Q: What does r²SCAN give for CuNb3Se6 [P63/mcm]?
A: The calculated VBM–CBM gap is 0.00 eV.

Task: estimate the r²SCAN result for ZnH$_{2}$C$_{4}$O$_{4}$ [C2/c].
Answer: calculated VBM–CBM gap 3.48 eV

Task: estimate the HSE result for InAuCa$_{4}$N$_{2}$ [Amm2].
Answer: calculated VBM–CBM gap 0.00 eV

Task: estimate the HSE result for cubic perovskite VRbF$_{3}$.
Answer: calculated VBM–CBM gap 4.15 eV

Q: What does HSE give for Na5BrCl4 [R-3m]?
A: The calculated VBM–CBM gap is 5.53 eV.

Q: What does HSE give for PdCo$_{2}$Se$_{6}$ [C2/m]?
A: The calculated VBM–CBM gap is 0.00 eV.

Q: What does r²SCAN give for IrSc$_{5}$ [C2/m]?
A: The calculated VBM–CBM gap is 0.00 eV.

Q: What does HSE give for Pa$_{2}$O$_{4}$Se [R$\bar{3}$m]?
A: The calculated VBM–CBM gap is 1.73 eV.

Q: What does r²SCAN+rVV10 give for KHo2CuSe4 [Cmcm] (remark: 4f levels left out)?
A: The calculated VBM–CBM gap is 1.06 eV.

Task: estimate the r²SCAN+rVV10 result for C$_{15}$H$_{15}$NO$_{4}$ [P$\bar{1}$].
Answer: calculated VBM–CBM gap 1.96 eV

Q: What does HSE give for NbTaNa$_{2}$N$_{4}$ [P2/m]?
A: The calculated VBM–CBM gap is 1.99 eV.

Q: What does r²SCAN give for Sn$_{2}$Ni$_{4}$Sc$_{3}$Si$_{2}$ [Immm]?
A: The calculated VBM–CBM gap is 0.00 eV.

Q: What does HSE give for Pd$_{2}$HfMgSb$_{2}$ [I$\bar{4}$2d]?
A: The calculated VBM–CBM gap is 0.44 eV.

Q: What does HSE give for GaSr$_{2}$CsO$_{4}$ [Cmcm]?
A: The calculated VBM–CBM gap is 3.95 eV.

Q: What does r²SCAN+U+rVV10 give for Mn$_{2}$Rb$_{3}$Br$_{2}$Cl$_{5}$ [I4/mmm]?
A: The calculated VBM–CBM gap is 4.55 eV.

Q: What does r²SCAN give for Pt$_{5}$RhW$_{2}$ [Amm2]?
A: The calculated VBM–CBM gap is 0.00 eV.

Q: What does r²SCAN give for Co$_{5}$Ti$_{3}$B$_{2}$ [P4/mbm]?
A: The calculated VBM–CBM gap is 0.00 eV.

Task: estimate the HSE result for PdSnTe4 [P2/m].
Answer: calculated VBM–CBM gap 0.00 eV

Task: estimate the r²SCAN+rVV10 result for CdHoFrSe$_{3}$ [Cmcm] (remark: 4f levels left out).
Answer: calculated VBM–CBM gap 2.54 eV

Task: estimate the r²SCAN result for Ca12Zn5In [Immm].
Answer: calculated VBM–CBM gap 0.00 eV

Q: What does r²SCAN give for Sn$_{2}$V$_{3}$Nb$_{3}$ [R32]?
A: The calculated VBM–CBM gap is 0.00 eV.

Q: What does HSE give for NpPbBr$_{6}$ [R$\bar{3}$]?
A: The calculated VBM–CBM gap is 2.53 eV.

Q: What does HSE give for LiCrP2S6 [C2/c]?
A: The calculated VBM–CBM gap is 3.04 eV.

Task: estimate the HSE result for β-strontium carbodiimide [R$\bar{3}$m].
Answer: calculated VBM–CBM gap 4.38 eV